DFT results

DFT (r2SCAN) gives a Ga atom (bonded to 4 O; 3.82 Å from the defect) at an O vacancy holding one H (charge +1; as H on metal; the missing O was bonded to 4 Ga; nearest metals Ga at 1.8 Å, Ga at 2.1 Å, Ga at 2.2 Å, Ga at 2.3 Å and Ga at 3.4 Å) in amorphous Ga2O3 (remark: not checked against measurements; a learned potential made the glass; without the cell's charged background, about 0.2 eV higher per unit of positive charge; with the core hole its sign may differ) an initial-state Ga 1s binding-energy shift (relative to its element's mean in the defect-free film) of 0.23 eV and an initial-state Ga 1s binding-energy shift (relative to the same atom without the defect) of 0.03 eV.